Simulation summary

Compound & Space group & Case & Functional & Remark & Result \\
\hline
Bi₂OS₂ & P4/nmm, #129 & +3% biaxial strain in the (001) plane, other dimensions held & PET-MAD-S 1.6+D3(BJ) (machine-learned potential) & without LO-TO splitting & highest zone-center phonon 450 cm⁻¹ \\
TiNb3S8 & R3m & - & r2SCAN+D3(BJ) & - & calculated band gap 0.00 eV \\
MgSc₂HfO₆ & R3, #146 & - & r²SCAN & - & lowest optical phonon at the zone centre (negative if imaginary) 176.0 cm⁻¹; mean electronic relative permittivity 4.066; long-wavelength refractive index (mean over directions) 2.016; birefringence (extraordinary less ordinary index) -0.062 \\
alpha-MgH2 & P42/mnm & - & WC & - & calculated band gap 3.58 eV \\